First-principles data

At the hybrid DFT (HSE06) level, the As_P defect (6-fold site) in Mo2P3 in P-6m2 (1 in 21) (remark: doubtful: it includes the strain energy of another functional's geometry) shows a substitution energy of 1.0 eV.

At the DFT (r2SCAN) level, ZrV2Ru3 in P4/mmm shows an energy of formation of -0.4 eV per atom.

According to DFT (PBEsol), the P_S defect (5-fold site) in AuLaS2 in Pbcm (1 in 16) (remark: doubtful) has a substitution energy of 2.4 eV.

At the MACE-MPA-0 (machine-learned potential) level, Al8Fe6IrPt in I4/mmm shows a shear modulus (Hill average) of 96.22 GPa, a Young's modulus (Hill average) of 243.2 GPa, a highest zone-centre vibration of the computed cell of 359.5 cm⁻¹, an energy of mixing from Fe3PtAl4 and Fe3IrAl4 in the P4/mmm structure of -0.735 meV/atom, a Poisson's ratio (Hill average) of 0.264 and a longitudinal speed of sound in a polycrystal of 6.168 km/s.

According to rev-vdW-DF2, MgPb4Se5 in C2/m (remark: doubtful: it includes the strain energy of another functional's geometry) has an energy of formation of -0.7 eV per atom.

According to hybrid DFT (HSE06), the neutral V_Zn defect (next to 1 Ca, 4 Ir and 5 Zn) in CaIr4Zn8 in I4/mmm (26-atom cell) has a density of states within about 0.4 eV of the Fermi level of 0.287 states/eV per atom.

At the hybrid DFT (HSE06) level, Al substituting for Hg (site 2 of 2) in CdHg3Te4 in Pmn21 (1 in 12) shows a computed widest gap near the Fermi level of 0.431 eV and a computed gap between filled and empty levels of 0.000 eV.

At the hybrid DFT (HSE06) level, the AlLaO6Ru2(010) surface in Pmn21 (11.1 Å film) (remark: doubtful) shows a computed smallest direct gap of 0.446 eV.

At the DFT (r2SCAN) level, a neutral Ca vacancy (next to 5 Al and 2 Si) in Ca4Al3Si in Pmm2 (32-atom cell, from the pure elements) shows a defect formation energy of 2.6 eV.

According to DFT (r2SCAN), a neutral Zr vacancy (8-fold site) in Zr3CoSi3 in C2/m (42-atom cell) has a mean outward shift of the defect site's first shell of neighbours of -0.037 Å and a largest shift of a host atom of 0.185 Å.

At the PBEsol+DMFT level, the Fe_In defect (6-fold site) in In3Pt2 in P-3m1 (5.56% Fe) shows a largest lasting moment of a d shell in the paramagnet of 3.456 μB and a largest instantaneous moment of a d shell of 3.541 μB.

At the DFT (PBEsol) level, the Hf5Ir6Mg(001) surface in Immm (6.5 Å film) shows a work function of 4.5 eV.

According to rVV10, a two-dimensional crystal of Cl2GeY2 in R-3m (3 layers) has an ionization potential of 4.4 eV.

At the rVV10 level, 1T-niobium disulfide shows a volume of 20 Å³ per atom.

At the HSE12s level, a (11-20)-oriented film of Cl6CrRbV (about 9 Å thick, with I for the outermost Cl) shows a computed band gap of 1.4 eV.

At the DFT (r2SCAN) level, the GaPtV(100) surface in I4mm (9.7 Å film) shows a work function of 4.3 eV.